Computed values

Formula; Symmetry; System; Functional; Remark; Result; observed
Hf2ZrSe6; No. 12; 2D slab, 1 layer; PBE0@PBE; -; theoretical VBM–CBM gap 1.94 eV; -
GeSi2C2Sn; No. 156; -; GGA-PBEsol; -; density of states within about 0.4 eV of the Fermi energy 0.125 states/eV per atom; -
TiGeO4; I41md; -; MACE-MPA-0 (machine-learned potential); doubtful: the cell and its end members may not have kept one structure; excess enthalpy over a mechanical mixture of P42/mnm GeO2 and P42/mnm TiO2 19.82 meV/atom; -
O3-NaRhO2; No. 166; (11-20) surface, 9.4 Å film; SevenNet-0+D3(BJ) (machine-learned potential); -; surface formation energy 1.48 J/m²; -
ordered Ge0.25Si0.75; No. 5; (100) surface, 10.1 Å film, hydrogen-capped; GGA-PBE; -; "nucleus-to-nucleus film thickness excluding hydrogen atoms 8.020 Å; closest contact distance among atoms other than hydrogen 2.315 Å"; -
ordered Sn0.5Si0.5O2; No. 65; -; PBE0+D3(BJ); -; "theoretical largest spacing between adjacent energy levels near the Fermi level 4.784 eV; theoretical energy separation between the highest filled and lowest empty states 4.784 eV"; -
ordered GaAs0.5Sb0.5; No. 156; (11-20) surface, 4.2 Å film; GGA-PBE; -; "average distance from each atom to its closest neighbor 2.487 Å; extent of the slab's atomic coordinates along the surface normal 2.914 Å; shortest nearest-neighbor distance 2.435 Å"; -
ordered Mg0.2Zn0.8O; No. 139; (110) surface, 4.3 Å film; rigid-ion Morse (force field); -; surface formation energy 1.01 J/m²; -
InGa2As2Sb; P3m1; -; GGA-PBEsol; -; "a-axis length 4.218 Å; c 10.34 Å; ρ_calc 5.478 g/cm^3; average distance from each atom to its closest neighbor 2.537 Å; shortest nearest-neighbor distance 2.457 Å"; -
zeta-Fe2N-type tungsten hemicarbide; -; (010) surface, 12.1 Å film; r²SCAN; -; E_vac − EF 4.35 eV; W2C (phase not stated): work function = 4.58 eV (Richardson constant 190 A/cm2K2)
ordered Cs0.5Na0.5Cl; No. 166; (11-20) surface, 11.1 Å film; GGA-PBE; -; electron affinity 1.44 eV; -
NbWReS6; -; neutral sulfur vacancy (next to 2 Nb and 1 W) in a sheet, 27-atom cell; LDA; -; "theoretical largest spacing between adjacent energy levels near the Fermi level 1.012 eV; theoretical energy separation between the highest filled and lowest empty states 1.012 eV"; -
ordered In0.75Al0.25N; No. 160; -; GGA-PBE; -; "a-axis length 3.447 Å; c 34.08 Å"; -
B1 baria; -; (001) surface, 13.7 Å film; WC; doubtful: it includes the strain energy of another functional's geometry; surface formation energy 0.37 J/m²; -
BaSrZrTiO6; No. 47; -; PBE+rVV10L; doubtful: it includes the strain energy of another functional's geometry; excess enthalpy over a mechanical mixture of P4/mmm Ba2ZrTiO6 and P4/mmm Sr2ZrTiO6 2.754 meV/atom; -
ordered PbS0.5Se0.5; No. 12; -; LDA; -; K0 62 GPa; -
ordered AlP0.5As0.5; No. 156; (11-20) surface, 7.9 Å film; vdW-DF-C09; -; ionization potential 5.60 eV; -
Hg3Zn3Se3Te2S; No. 157; -; PET-OMAD-S (machine-learned potential); -; "shear modulus (VRH average) 17.75 GPa; E_VRH 47.80 GPa; frequency of the highest optical mode at Γ in the computed cell 275.7 cm^-1; excess enthalpy over a mechanical mixture of P3m1 HgZnSeTe and P3m1 HgZnSeS -6.514 meV/atom; Hill-averaged Poisson ratio 0.346; polycrystalline longitudinal elastic wave velocity vl 3.315 km s⁻¹"; -
Al2Pd3; No. 139; neutral oxygen interstitial, 25-atom cell; r²SCAN; -; largest atomic shift in the host crystal 0.238 Å; -
SiTiN2; R-3m; Mo substituting for Ti, 1 in 7; GGA-PBE; -; density of states within about 0.4 eV of the Fermi energy 0.256 states/eV per atom; -
ScAl3Ga4S12; No. 146; -; PET-OMat-S (machine-learned potential); -; K0 86 GPa; -
LiCuS2; No. 58; (100) surface, 11.7 Å film; MACE-MPA-0 (machine-learned potential); -; surface formation energy 0.21 J/m²; -
Ge3N4 (trigermanium tetranitride); No. 159; neutral nitrogen vacancy (site 2 of 4), 28-atom cell; r²SCAN; -; "average nearest-neighbor outward relaxation at the defect site -0.084 Å; largest atomic shift in the host crystal 0.088 Å"; -
Na4Mg4Sb3P; No. 8; -; AM05; -; hole effective mass (harmonic mean over directions) 0.260 m₀; -
In3GaSbP3; No. 38; -; HSE; -; theoretical VBM–CBM gap 1.00 eV; -
FeB; Pnma; (001) surface, 4.0 Å film; GGA-PBEsol; -; "average distance from each atom to its closest neighbor 1.861 Å; extent of the slab's atomic coordinates along the surface normal 2.857 Å; shortest nearest-neighbor distance 1.676 Å"; -
TaSnSe2S2; Pm; sheet, 1 layer; PBE+D3(BJ); doubtful; E_vac − EF 5.28 eV; -
Ti2Sn2S5Se3; Pm; -; rev-vdW-DF2; -; volume per atom 22.3 Å^3/atom; -
lacunar spinel Mo4GaS8; No. 216; tungsten substituting for molybdenum, 1 in 8; HSE; -; "M_tot per cell 2 μB; largest on-site spin moment 0.221 μB"; -
CuSnO2; No. 99; -; PBE+D3(BJ); -; volume per atom 15.6 Å^3/atom; -
ZrNbCN; No. 160; -; LDA; -; density of states within about 0.4 eV of the Fermi energy 0.327 states/eV per atom; -
Bi3SbTe6; -; neutral tellurium vacancy (site 1 of 6) in a sheet, 20-atom cell, from the pure elements; optB88-vdW; doubtful: it includes the strain energy of another functional's geometry; E_form 1.43 eV; -